DFT results

compound; case; theory; remark; result
S at the fcc Ir Σ5 (210)[001] symmetric tilt GB; Ir-site substitution at the loosest site, GB area per solute 0.83 nm²; DFT-r2SCAN; this method missed its lab check; segregation energy from substitutional solution in bulk iridium (negative when the solute is bound) -1.46 eV
a-InGaZnO4 at a low density of 5.24 g/cm³; "In atom (bonded to 6 O; to 5 O without the defect; 1.99 Å from the defect) at an O vacancy (charge +2; the missing O was bonded to 2 In and 1 Zn; nearest metals In at 2.0 Å, In at 2.1 Å, Zn at 2.3 Å, Ga at 3.1 Å and Zn at 3.2 Å)"; DFT-r2SCAN; "not checked against measurements; a learned potential made the glass; includes a lasting rearrangement of the glass; without the cell's charged background, about 0.2 eV higher per unit of positive charge; with the core hole its sign may differ"; "initial-state In 1s core-level shift (CLS) from the mean In binding energy in the defect-free film 0.48 eV; initial-state chemical shift of the In 1s XPS binding energy from the same atom's defect-free value 0.33 eV"